r²SCAN predicts that RhMg2Si2 (space group P4/mbm) has a reflectivity at 450 nm of 47 %, a reflectivity at 550 nm of 46 %, a reflectivity at 633 nm of 48 % and a reflectivity at 650 nm of 49 %. r²SCAN predicts that RhNb2Ti3 (space group Cmmm) has a reflectivity at 450 nm of 56 %, a reflectivity at 550 nm of 61 %, a reflectivity at 633 nm of 62 % and a reflectivity at 650 nm of 62 %.